formula	system	theory	remark	Y 3d5/2 BE (vs. E_vac of the adsorbate-free surface, one-point calibration to experiment) [eV]
hydroxylated bixbyite Y₂O₃(111) substrate with 3.1 × 10¹⁴ bridging OH groups/cm²	surface Y atom (bonded to 5 O; 1.6 Å below the adsorbate-free surface's top heavy atom; one of 2 alike) beside the adsorbed product of the step O-H* + AlMe3 → O-AlMe2* + CH4, coverage 0.52 × 10¹⁴ cm⁻²	PBEsol ΔSCF on r2SCAN+rVV10 geometries	its lab check passed, but had no case like this; its calibration, in a metal, may not carry over; the product may have lower forms; less sure for a transition metal in a compound	160.06